crystal, space group, functional, shortest distance from Y to its first shell of neighbours [Å], longest distance from Y to its first shell of neighbours [Å]
YScAlN3, C2/m, DFT-PBE, 2.314, 2.517
KYAg8, C2/m, DFT-PBE, 3.053, 3.836
YSc2InN4, P2/m, DFT-r2SCAN, 2.372, 2.382